DFT results

InGaZnO4 in the amorphous phase, Ga atom (bonded to 4 O; 3.85 Å from the defect) at interstitial H (charge -1; as a hydroxyl; nearest metals In at 2.6 Å, Zn at 2.6 Å, Ga at 2.7 Å, Ga at 2.8 Å and In at 3.0 Å)
functional: DFT (r2SCAN)
remark: not checked against measurements; a learned potential made the glass; metals trap two of the electrons, and in HSE06 such forms are almost never as stable as charge +1; includes a lasting rearrangement of the glass; without the cell's charged background, about 0.2 eV higher per unit of positive charge; with the core hole its sign may differ
initial-state Ga 1s binding-energy shift (relative to its element's mean in the defect-free film): 0.27 eV
initial-state Ga 1s binding-energy shift (relative to the same atom without the defect): 0.54 eV